DFT results

The O atom (of those within 4 Å) whose 1s level changes most at an O vacancy (charge 0) in amorphous In2O3 was studied in r2SCAN with half a core hole (remark: such values missed their lab check; a learned potential made the glass; most sites may ionize in a larger cell; some sites aren't minima in HSE06; some sites include a lasting rearrangement of the glass), where its onset of the O K-edge absorption (where the cross-section reaches 0.25 Mb, with 1 eV broadening, calibrated to ZnO's measured peak, mean over 12 sites) equals 530.82 eV, its onset of the O K-edge absorption (where the cross-section reaches 0.25 Mb, with 1 eV broadening, calibrated to ZnO's measured peak, lowest of 12 sites) equals 530.04 eV, its onset of the O K-edge absorption (where the cross-section reaches 0.25 Mb, with 1 eV broadening, calibrated to ZnO's measured peak, highest of 12 sites) equals 531.25 eV, its scatter (1σ) of the onset of the O K-edge absorption (over 12 sites) equals 0.34 eV, its onset of the O K-edge absorption (where the cross-section reaches 0.25 Mb, with 1 eV broadening, calibrated to ZnO's measured peak, mean over the 5 sites where it's bonded to 3 In) equals 530.69 eV and its onset of the O K-edge absorption (where the cross-section reaches 0.25 Mb, with 1 eV broadening, calibrated to ZnO's measured peak, mean over the 7 sites where it's bonded to 4 In) equals 530.92 eV.
a pair of neutral Sc and Tl atoms in vacuum (lowest state found, φ defined by V(r) = (Z_1Z_2e²/4πε_0r)φ(r)) was studied in scalar-relativistic r2SCAN (remark: not checked against measurements), where its screening function (0.3 Å apart) equals 0.118, its screening function (0.35 Å apart) equals 0.0922, its screening function (0.4 Å apart) equals 0.0725, its screening function (0.45 Å apart) equals 0.0577, its screening function (0.5 Å apart) equals 0.0467 and its screening function (0.6 Å apart) equals 0.0316.
wurtzite Al0.75Sc0.25N with Zr on 6.25% of the cation sites and compensating vacancies on 2.08% of the cation sites ((0001) film at 0% biaxial strain, one quasi-random Al32Sc12Zr3N48 cell, single domain) was studied in PBEsol (remark: the same calculation in r2SCAN+rVV10 missed its lab check), where its piezoelectric constant d33,f of a clamped film (along its normal) equals 15.08 pm/V.
Within HSE06 on r2SCAN geometries, a Ga atom (neighbours O at 1.84, 1.89, 1.91 and 1.93 Å; nearest metal Ga at 3.13 Å; 4.45 Å from the defect) at an O vacancy (charge +1; the missing O was bonded to 2 In and 2 Ga; nearest metals Ga at 2.1 Å, In at 2.2 Å, In at 2.2 Å, Ga at 2.6 Å and Ga at 3.1 Å) in a-In-Ga-O (cation ratio In:Ga = 1:5) (remark: a learned potential made the glass; this form is never the stable one in HSE06) is found to have a net s spin on the atom (in its PAW sphere) of 0.006 electrons, a net p spin on the atom (in its PAW sphere) of 0.005 electrons and a net d spin on the atom (in its PAW sphere) of 0.001 electrons.
Within transition-state theory on r2SCAN+rVV10, the reaction Si-F + HCl → Si-Cl + HF of one molecule with one Si-F bond in fluorinated silicate glass (SiOF) containing 7 at.% F (Si36F8O68 cell) (for a single 1.58 Å bond chosen for its low-energy transition state, bond lengths at the attacked atom Si–F 1.58 Å and Si–O 1.61, 1.61 and 1.61 Å, departing F bound to 1 Si) (remark: not checked against measurements; the glass is a bond-switching model; no tunnelling or back reaction) is found to have a log10 of the prefactor in s⁻¹ (including the zero-point term, 25 °C) of 12.7, a log10 of the rate constant in s⁻¹ (once the molecule is beside the bond, 400 °C) of -1.6, a log10 of the rate per bond in s⁻¹ (in equilibrium with the gas at 1 bar, 400 °C) of -5.3, a log10 of the prefactor in s⁻¹ (including the zero-point term, 400 °C) of 12.2, a log10 of the rate constant in s⁻¹ (once the molecule is beside the bond, 900 °C) of 4.1 and a log10 of the rate per bond in s⁻¹ (in equilibrium with the gas at 1 bar, 900 °C) of -0.5.
a free-standing (100) film of 8 cation layers cut from tetragonal (P42/nmc) ZrO2 (indexed on a 3.6 × 3.6 × 5.2 Å cell, with 3 H2O taken up on each face per 37 Å² cell) was studied in LDA on r2SCAN+rVV10 geometries (remark: the same calculation in r2SCAN+rVV10 missed its lab check), where its surface energy (mean of both faces, relative to the crystal and free H2O at 0 K) equals -0.5 J/m2.
Within ωB97M-V/C-PCM//B3LYP-D4, the aqueous cleavage of the Si-O bond of SiF3-OSi(CH3)3 (a cluster model of a silylated oxide or low-k film) by HF (3 additional explicit H₂O, etchant at 1 mol L⁻¹, associative reaction path) (remark: this method missed its lab check) is found to have a Gibbs energy of the product complex relative to the separated reactants (25 °C) of 29.9 kJ/mol.
the reaction CO* → C* + O* on Ru(0001) was studied in harmonic transition-state theory on r2SCAN+rVV10//rev-vdW-DF2 (remark: the same calculation in rev-vdW-DF2 missed its lab check on barriers), where its log10 of the forward rate constant in s⁻¹ (200 °C) equals -9.1, its log10 of the forward rate constant in s⁻¹ (300 °C) equals -5.4, its log10 of the forward rate constant in s⁻¹ (400 °C) equals -2.8, its log10 of the backward rate constant in s⁻¹ (300 °C, per site at unit coverages) equals -8.1 and its log10 of the reaction probability per collision from the gas (300 °C) equals -2.1.
the O-centered Hf₂O dangling bond near the monolayer WSe2–amorphous HfO2 interface after H addition (1.0 Å into the a-HfO2 from interface 2) was studied in HSE06+D3(BJ) (remark: one site in one model; a lower structure may be missing; not checked against measurements), where its binding energy (positive if bound) relative to a free H atom (Fermi level at the VBM of monolayer WSe2) equals 4.05 eV, its binding energy (positive if bound) relative to a free H atom (Fermi level at mid-gap of monolayer WSe2) equals 3.18 eV and its binding energy (positive if bound) relative to a free H atom (Fermi level at the CBM of monolayer WSe2) equals 2.30 eV.
Within r2SCAN-D4//rev-vdW-DF2, the sublimation 1/3 Al3(NMe2)3H6(s) → AlC2H8N(g) (crystal of discrete molecules packed in P21/c, 4 f.u. in the primitive cell) (remark: the same calculation in rev-vdW-DF2 missed its lab check on differences between like compounds) is found to have a static sublimation energy (no vibrations) of 162.6 kJ/mol and a sublimation enthalpy at 298 K of 155.9 kJ/mol.
Within optB88-vdW//rev-vdW-DF2, the elementary step SiBr2N(CH3)2* + * → SiBrN(CH3)2* + Br* on Mo3Si(110) with Si termination (remark: not checked against measurements) is found to have a reaction energy (each species adsorbed separately) of -0.10 eV.
a pair of neutral P and Bi atoms in vacuum (lowest electronic state found, head-on collision, vs. center-of-mass energy) was studied in scalar-relativistic Hartree-Fock (remark: not checked against measurements; lacks spin-orbit coupling, which matters here), where its distance of closest approach (at 1 eV) equals 2.019 Å, its distance of closest approach (at 3 eV) equals 1.883 Å, its distance of closest approach (at 10 eV) equals 1.666 Å, its distance of closest approach (at 30 eV) equals 1.421 Å and its distance of closest approach (at 100 eV) equals 1.113 Å.